crystal	system	theory	remark	result
adsorbate-free AlN(10-10)	neutral Y atom on Al's site, in-plane supercell area 1.23 nm²	ωB97M-V//r2SCAN+rVV10	r2SCAN+rVV10 missed its lab check	energy change on moving the atom from the sixth layer to the top layer -2.36 eV; segregation energy from the sixth atomic layer to the second atomic layer, negative if favourable -0.38 eV; segregation energy from layer 6 to layer 4, negative if favorable -0.09 eV
HCOOH* dissociation to COOH* + H* on N(CH3)2/Mo(110) with 4.5 N(CH3)2 species/nm²	slab cell with a surface area of 1.12 nm²	harmonic transition-state theory on r2SCAN+rVV10//rev-vdW-DF2	the same calculation in rev-vdW-DF2 missed its lab check on clean surfaces' barriers; the layer rearranges into a higher form than its reference, and a lower one may exist; any barrier to entering the layer is left out	log₁₀ of the reaction probability per gas-surface collision at 300 °C, without blocking by the layer 0.0